DFT results

| Crystal | Space group | Theory | Result |
|---|---|---|---|
| HoCrO4 | I41/amd | r2SCAN+U | ρ 6.01 g/cm³; decomposition energy (negative if stable) -14 meV/atom |
| CrMn | Pm$\bar{3}$m | GGA-PBE | volume 11.2 Å^3/atom |
| Fe$_{6}$Co$_{6}$Ni$_{4}$H$_{5}$ | R3m | r²SCAN | heat of formation 0.02 eV/atom |
| Na$_{5}$AuBi$_{2}$ | C2/m | HSE | calculated smallest direct gap 0.54 eV |